DFT results

According to ωB97M-V//ωB97X-D3(BJ), the capture of a free electron by vapor-phase BH(NH<sub>2</sub>) with dissociation to BH⁻ + NH<sub>2</sub> (remark: not checked against measurements) has a thermodynamic threshold (T = 0 K) of 4.87 eV.
At the ωB97M-V/C-PCM//B3LYP-D4 level, Si–N bond cleavage by aqueous HF2⁻ in the silicon nitride cluster model Si(OH)3-NHSi(OH)3 (3 added explicit waters, c(etchant) = 1 mol/L, along the associative path) (remark: this method missed its lab check) shows a Gibbs free energy of the reactant complex relative to the separated reactants at 25 °C of 0.7 kJ/mol, a Gibbs free energy of the first transition state (Si-F bond formation) relative to the separated reactants at 25 °C of 47.5 kJ/mol, a ΔG(separated reactants → intermediate adduct) at 25 °C of -11.3 kJ/mol, a relative free energy of TS2 at 25 °C (Si-N cleavage, separated reactants taken as zero) of -3.1 kJ/mol and a free energy of the product complex with respect to the isolated reactants at 25 °C of -41.3 kJ/mol.